Simulation summary

[r²SCAN] Na₂NpPuN₄ [P2/m, no. 10], 600 K: median group velocity of heat-carrying phonons along the direction of lowest thermal conductivity = 1.7 km/s, median lifetime of heat-carrying phonons along the direction of lowest thermal conductivity = 7.8 ps
[r2SCAN+U+rVV10] CoTeO₄ [P2/m, no. 10], 300 K: median group velocity of heat-carrying phonons along the direction of lowest thermal conductivity = 1.3 km/s, median lifetime of heat-carrying phonons along the direction of lowest thermal conductivity = 23 ps
[r2SCAN+rVV10] Sr₂Bi₂O₂Te₃ [C2/m, no. 12], 300 K: median group velocity of heat-carrying phonons along the direction of lowest thermal conductivity = 0.92 km/s, median lifetime of heat-carrying phonons along the direction of lowest thermal conductivity = 15 ps
[r²SCAN] barium disilicate (BaSi₂O₅) [Pnma, no. 62], 600 K: median group velocity of heat-carrying phonons along the direction of lowest thermal conductivity = 2.1 km/s, median lifetime of heat-carrying phonons along the direction of lowest thermal conductivity = 3.6 ps
[r2SCAN+rVV10] lead zirconate (PbZrO₃) [R3̄, no. 148], 300 K: median group velocity of heat-carrying phonons along the direction of lowest thermal conductivity = 0.92 km/s, median lifetime of heat-carrying phonons along the direction of lowest thermal conductivity = 17 ps
[r2SCAN+rVV10] GaSe₂ [P1̄, no. 2], 600 K: median group velocity of heat-carrying phonons along the direction of lowest thermal conductivity = 0.89 km/s, median lifetime of heat-carrying phonons along the direction of lowest thermal conductivity = 12 ps
[r2SCAN+rVV10] GaSiPS [P3m1], at 600 K: κ-weighted median phonon group velocity for transport along the most conductive direction = 2.7 km/s, τ_median of heat carriers along the axis of largest κ = 22 ps
[r2SCAN+U] V(CO3)2 [P21/c], at 300 K: median group velocity of heat-carrying phonons along the direction of lowest thermal conductivity = 1.7 km/s, median lifetime of heat-carrying phonons along the direction of lowest thermal conductivity = 4.1 ps
[r²SCAN] W2O3(PO4)2 [Pnma], at 300 K: κ-weighted median phonon group velocity for transport along the most conductive direction = 1.9 km/s, τ_median of heat carriers along the axis of largest κ = 3.6 ps
[r²SCAN] AgAsTeO₆ [P3̄1c, no. 163], 300 K: κ-weighted median phonon group velocity for transport along the most conductive direction = 2.1 km/s, τ_median of heat carriers along the axis of largest κ = 3.0 ps
[r2SCAN+U] SrV₂O₅ [Pmmn, no. 59], 600 K: median group velocity of heat-carrying phonons along the direction of lowest thermal conductivity = 2.2 km/s, median lifetime of heat-carrying phonons along the direction of lowest thermal conductivity = 3.8 ps
[r2SCAN+U+rVV10] Co₃MnO₈ [R3̄m, no. 166], 600 K: median group velocity of heat-carrying phonons along the direction of lowest thermal conductivity = 1.4 km/s, median lifetime of heat-carrying phonons along the direction of lowest thermal conductivity = 13 ps
[r2SCAN+rVV10] ordered GeSe₀.₇₅S₀.₂₅ [P1̄, no. 2], 600 K: median group velocity of heat-carrying phonons along the direction of lowest thermal conductivity = 1.3 km/s, median lifetime of heat-carrying phonons along the direction of lowest thermal conductivity = 15 ps
[r2SCAN+U] CrSnO₂ [P6₃/mmc, no. 194], 600 K: median group velocity of heat-carrying phonons along the direction of lowest thermal conductivity = 4.2 km/s, median lifetime of heat-carrying phonons along the direction of lowest thermal conductivity = 34 ps
[r2SCAN+rVV10] CrTeSe₄ [P2/m, no. 10], 600 K: median group velocity of heat-carrying phonons along the direction of lowest thermal conductivity = 0.98 km/s, median lifetime of heat-carrying phonons along the direction of lowest thermal conductivity = 22 ps
[r2SCAN+rVV10] YPaS₄ [C2/m, no. 12], 600 K: median group velocity of heat-carrying phonons along the direction of lowest thermal conductivity = 1.4 km/s, median lifetime of heat-carrying phonons along the direction of lowest thermal conductivity = 17 ps
[r²SCAN] omega-zirconium [P6/mmm, no. 191], 300 K: median group velocity of heat-carrying phonons along the direction of lowest thermal conductivity = 1.8 km/s, median lifetime of heat-carrying phonons along the direction of lowest thermal conductivity = 9.4 ps
[r2SCAN+rVV10] MnSbSe₄ [P2/m, no. 10], 600 K: κ-weighted median phonon group velocity for transport along the most conductive direction = 1.8 km/s, τ_median of heat carriers along the axis of largest κ = 6.1 ps
[r²SCAN] HfGe2 [Cmcm], at 600 K: κ-weighted median phonon group velocity for transport along the most conductive direction = 1.8 km/s, τ_median of heat carriers along the axis of largest κ = 4.7 ps
[r²SCAN] CrVS₃ [P2₁/m, no. 11], 300 K: median group velocity of heat-carrying phonons along the direction of lowest thermal conductivity = 2.2 km/s, median lifetime of heat-carrying phonons along the direction of lowest thermal conductivity = 26 ps
[r²SCAN] SrSi(BO₃)₂ [R3̄, no. 148], 300 K: median group velocity of heat-carrying phonons along the direction of lowest thermal conductivity = 3.1 km/s, median lifetime of heat-carrying phonons along the direction of lowest thermal conductivity = 19 ps
[r2SCAN+rVV10] ordered PtSe₀.₅S₁.₅ [C2/m, no. 12], 300 K: κ-weighted median phonon group velocity for transport along the most conductive direction = 2.4 km/s, τ_median of heat carriers along the axis of largest κ = 62 ps
[r2SCAN+U+rVV10] TiOBr [Pmmn], at 300 K: κ-weighted median phonon group velocity for transport along the most conductive direction = 2.6 km/s, τ_median of heat carriers along the axis of largest κ = 6.7 ps
[r2SCAN+rVV10] magnesium telluride (MgTe) [R3̄m, no. 166], 300 K: κ-weighted median phonon group velocity for transport along the most conductive direction = 1.5 km/s, τ_median of heat carriers along the axis of largest κ = 30 ps
[r2SCAN+U] BaCoNb₂O₈ [P1̄, no. 2], 300 K: κ-weighted median phonon group velocity for transport along the most conductive direction = 1.7 km/s, τ_median of heat carriers along the axis of largest κ = 1.6 ps
[r2SCAN+U] AgNiIrF₆ [P3̄1c, no. 163], 600 K: κ-weighted median phonon group velocity for transport along the most conductive direction = 1.3 km/s, τ_median of heat carriers along the axis of largest κ = 2.3 ps
[r²SCAN] NaBeAs [P63/mmc], at 300 K: κ-weighted median phonon group velocity for transport along the most conductive direction = 2.7 km/s, τ_median of heat carriers along the axis of largest κ = 9.2 ps
[r²SCAN] MnCr₂Se₄ [C2/m, no. 12], 600 K: median group velocity of heat-carrying phonons along the direction of lowest thermal conductivity = 1.5 km/s, median lifetime of heat-carrying phonons along the direction of lowest thermal conductivity = 4.9 ps
[r²SCAN] Ca₂PtO₄ [Cmmm, no. 65], 300 K: κ-weighted median phonon group velocity for transport along the most conductive direction = 3.3 km/s, τ_median of heat carriers along the axis of largest κ = 16 ps
[r²SCAN] SrGe₄O₉ [P321, no. 150], 300 K: κ-weighted median phonon group velocity for transport along the most conductive direction = 1.7 km/s, τ_median of heat carriers along the axis of largest κ = 2.0 ps
[r2SCAN+rVV10] NbS₂Br₂ [P1̄, no. 2], 600 K: κ-weighted median phonon group velocity for transport along the most conductive direction = 2.2 km/s, τ_median of heat carriers along the axis of largest κ = 7.1 ps
[r2SCAN+rVV10] tantalum triselenide (TaSe₃) [P2₁/m, no. 11], 300 K: κ-weighted median phonon group velocity for transport along the most conductive direction = 1.9 km/s, τ_median of heat carriers along the axis of largest κ = 21 ps